First-principles data

In5Rh2Sc4 [P2/m, monoclinic] by DFT-r2SCAN => interband imaginary permittivity ε″ at 3 eV 13, interband imaginary permittivity ε″ at 5 eV 7.9
B2Nb2Ru5Ta [P4/mbm, tetragonal] by DFT-r2SCAN => interband imaginary permittivity ε″ at 3 eV 32, interband imaginary permittivity ε″ at 5 eV 17
Mg3PtRh2Y3 [P-62m, hexagonal] by DFT-r2SCAN => interband imaginary permittivity ε″ at 3 eV 11, interband imaginary permittivity ε″ at 5 eV 5.5
InMg2Ni [P4/mmm, tetragonal] by DFT-r2SCAN => interband imaginary permittivity ε″ at 0.5 eV 65, interband imaginary permittivity ε″ at 0.75 eV 88, interband imaginary permittivity ε″ at 1 eV 41, interband imaginary permittivity ε″ at 1.25 eV 30, interband imaginary permittivity ε″ at 1.5 eV 26, interband imaginary permittivity ε″ at 2 eV 18
Se4TaZr [C2/m, monoclinic] by r2SCAN+rVV10 => interband imaginary permittivity ε″ at 3 eV 3.6, interband imaginary permittivity ε″ at 5 eV 9.6
GaHfPt2 [P6_3/mmc, hexagonal] by DFT-r2SCAN => interband imaginary permittivity ε″ at 3 eV 13, interband imaginary permittivity ε″ at 5 eV 9.8
As2BiSr2 [P4/mbm, tetragonal] by r2SCAN+rVV10 => interband imaginary permittivity ε″ at 0.5 eV 14, interband imaginary permittivity ε″ at 0.75 eV 21, interband imaginary permittivity ε″ at 1 eV 25, interband imaginary permittivity ε″ at 1.25 eV 40, interband imaginary permittivity ε″ at 1.5 eV 26, interband imaginary permittivity ε″ at 2 eV 13
InPt2Sc4 [P6_3/mmc, hexagonal] by DFT-r2SCAN => interband imaginary permittivity ε″ at 0.5 eV 73, interband imaginary permittivity ε″ at 0.75 eV 63, interband imaginary permittivity ε″ at 1 eV 44, interband imaginary permittivity ε″ at 1.25 eV 30, interband imaginary permittivity ε″ at 1.5 eV 19, interband imaginary permittivity ε″ at 2 eV 10